Simulation summary

Q: What does scalar-relativistic Hartree-Fock give for a single gas-phase pair of neutral La and Au atoms (lowest-lying state found, unrestricted orbitals) (remark: unlike r2SCAN's)?
A: The Nα − Nβ at R = 0.7 Å is 6 and the Nα − Nβ at R = 0.8 Å is 6.

Task: estimate the scalar-relativistic Hartree-Fock result for a single gas-phase pair of neutral Co and Se atoms (lowest-lying state found, unrestricted orbitals) (remark: unlike r2SCAN's).
Answer: Nα − Nβ at R = 0.4 Å 1, Nα − Nβ at R = 1 Å 1 and Nα − Nβ at R = 1.3 Å 3

Q: What does scalar-relativistic MP2 give for a single gas-phase pair of neutral Mn and Sr atoms (lowest-lying state found, unrestricted orbitals) (remark: unlike r2SCAN's)?
A: The Nα − Nβ at R = 1.6 Å is 1 and the Nα − Nβ at R = 2.8 Å is 7.

Q: What does scalar-relativistic LDA give for an isolated pair of neutral Mg and Ga atoms (lowest electronic state found, spin-unrestricted) (remark: unlike r2SCAN's)?
A: The Nα − Nβ at R = 1.8 Å is 1.

Q: What does scalar-relativistic r2SCAN give for a single gas-phase pair of neutral V and Cu atoms (lowest-lying state found, unrestricted orbitals)?
A: The Nα − Nβ at R = 0.5 Å is 2, the Nα − Nβ at R = 0.6 Å is 4, the Nα − Nβ at R = 0.7 Å is 4, the Nα − Nβ at R = 0.8 Å is 4, the Nα − Nβ at R = 0.9 Å is 4 and the Nα − Nβ at R = 1 Å is 4.

Q: What does scalar-relativistic r2SCAN give for an isolated pair of neutral Mn and Rh atoms (lowest electronic state found, spin-unrestricted)?
A: The Nα − Nβ at R = 0.25 Å is 2, the Nα − Nβ at R = 0.3 Å is 0.00, the Nα − Nβ at R = 0.35 Å is 0.00, the Nα − Nβ at R = 0.4 Å is 2, the Nα − Nβ at R = 0.45 Å is 2 and the Nα − Nβ at R = 0.5 Å is 2.

Task: estimate the scalar-relativistic r2SCAN result for a single gas-phase pair of neutral Co and I atoms (lowest-lying state found, unrestricted orbitals).
Answer: Nα − Nβ at R = 0.8 Å 0.00, Nα − Nβ at R = 0.9 Å 0.00, Nα − Nβ at R = 1 Å 0.00, Nα − Nβ at R = 1.1 Å 0.00, Nα − Nβ at R = 1.2 Å 2 and Nα − Nβ at R = 1.3 Å 2

Q: What does scalar-relativistic LDA give for a single gas-phase pair of neutral Rh and Ba atoms (lowest-lying state found, unrestricted orbitals) (remark: unlike r2SCAN's)?
A: The Nα − Nβ at R = 0.8 Å is 1.

Task: estimate the scalar-relativistic PBE0 result for a single gas-phase pair of neutral Cl and Ag atoms (lowest-lying state found, unrestricted orbitals) (remark: unlike r2SCAN's).
Answer: Nα − Nβ at R = 0.4 Å 0.00

Task: estimate the scalar-relativistic r2SCAN result for a single gas-phase pair of neutral Zn and Os atoms (lowest-lying state found, unrestricted orbitals).
Answer: Nα − Nβ at R = 1.4 Å 2, Nα − Nβ at R = 1.5 Å 2, Nα − Nβ at R = 1.6 Å 2, Nα − Nβ at R = 1.8 Å 4, Nα − Nβ at R = 2 Å 4 and Nα − Nβ at R = 2.2 Å 4

Task: estimate the scalar-relativistic r2SCAN result for an isolated pair of neutral Fe and Hf atoms (lowest electronic state found, spin-unrestricted).
Answer: Nα − Nβ at R = 0.9 Å 0.00, Nα − Nβ at R = 1 Å 0.00, Nα − Nβ at R = 1.4 Å 0.00, Nα − Nβ at R = 1.5 Å 0.00, Nα − Nβ at R = 1.6 Å 0.00 and Nα − Nβ at R = 1.8 Å 0.00

Q: What does scalar-relativistic r2SCAN give for a single gas-phase pair of neutral Ni and Bi atoms (lowest-lying state found, unrestricted orbitals)?
A: The Nα − Nβ at R = 0.4 Å is 3, the Nα − Nβ at R = 0.45 Å is 1, the Nα − Nβ at R = 0.5 Å is 1, the Nα − Nβ at R = 0.6 Å is 1, the Nα − Nβ at R = 0.7 Å is 1 and the Nα − Nβ at R = 0.8 Å is 1.

Task: estimate the scalar-relativistic LDA result for a single gas-phase pair of neutral V and Te atoms (lowest-lying state found, unrestricted orbitals) (remark: unlike r2SCAN's).
Answer: Nα − Nβ at R = 1.1 Å 1, Nα − Nβ at R = 1.3 Å 3 and Nα − Nβ at R = 1.4 Å 3

Q: What does scalar-relativistic Hartree-Fock give for a single gas-phase pair of neutral Cd and Ir atoms (lowest-lying state found, unrestricted orbitals) (remark: unlike r2SCAN's)?
A: The Nα − Nβ at R = 0.45 Å is 3, the Nα − Nβ at R = 1.8 Å is 3 and the Nα − Nβ at R = 2 Å is 3.

Q: What does scalar-relativistic MP2 give for a single gas-phase pair of neutral Mn and Bi atoms (lowest-lying state found, unrestricted orbitals) (remark: less sure, as one determinant describes the pair poorly; unlike r2SCAN's)?
A: The Nα − Nβ at R = 1.3 Å is 0.00.

Task: estimate the scalar-relativistic r2SCAN result for an isolated pair of neutral Li and Co atoms (lowest electronic state found, spin-unrestricted).
Answer: Nα − Nβ at R = 1.3 Å 2, Nα − Nβ at R = 1.4 Å 2, Nα − Nβ at R = 1.5 Å 2, Nα − Nβ at R = 1.6 Å 2, Nα − Nβ at R = 1.8 Å 2 and Nα − Nβ at R = 2 Å 2

Q: What does scalar-relativistic CCSD(T) give for a single gas-phase pair of neutral K and Ti atoms (lowest-lying state found, unrestricted orbitals) (remark: unlike r2SCAN's)?
A: The Nα − Nβ at R = 0.3 Å is 1.

Q: What does scalar-relativistic r2SCAN give for a single gas-phase pair of neutral C and Ir atoms (lowest-lying state found, unrestricted orbitals)?
A: The Nα − Nβ at R = 1.1 Å is 1, the Nα − Nβ at R = 1.2 Å is 1, the Nα − Nβ at R = 1.3 Å is 1 and the Nα − Nβ at R = 1.4 Å is 1.

Task: estimate the scalar-relativistic r2SCAN result for a single gas-phase pair of neutral Na and Sc atoms (lowest-lying state found, unrestricted orbitals).
Answer: Nα − Nβ at R = 2.2 Å 2, Nα − Nβ at R = 2.4 Å 2, Nα − Nβ at R = 2.6 Å 2 and Nα − Nβ at R = 2.8 Å 2

Task: estimate the scalar-relativistic Hartree-Fock result for a single gas-phase pair of neutral H and Sc atoms (lowest-lying state found, unrestricted orbitals) (remark: unlike r2SCAN's).
Answer: Nα − Nβ at R = 0.3 Å 0.00, Nα − Nβ at R = 0.35 Å 0.00 and Nα − Nβ at R = 1.4 Å 0.00

Q: What does scalar-relativistic MP2 give for an isolated pair of neutral Sn and Lu atoms (lowest electronic state found, spin-unrestricted) (remark: unlike r2SCAN's)?
A: The Nα − Nβ at R = 2.4 Å is 3.

Task: estimate the scalar-relativistic MP2 result for a single gas-phase pair of neutral P and Bi atoms (lowest-lying state found, unrestricted orbitals) (remark: unlike r2SCAN's).
Answer: Nα − Nβ at R = 0.6 Å 0.00

Task: estimate the scalar-relativistic Hartree-Fock result for an isolated pair of neutral Al and V atoms (lowest electronic state found, spin-unrestricted) (remark: unlike r2SCAN's).
Answer: Nα − Nβ at R = 0.8 Å 6, Nα − Nβ at R = 0.9 Å 6, Nα − Nβ at R = 1 Å 6, Nα − Nβ at R = 1.1 Å 6, Nα − Nβ at R = 1.3 Å 6 and Nα − Nβ at R = 1.4 Å 6

Q: What does scalar-relativistic PBE0 give for a single gas-phase pair of neutral Ti and As atoms (lowest-lying state found, unrestricted orbitals) (remark: unlike r2SCAN's)?
A: The Nα − Nβ at R = 1.6 Å is 1.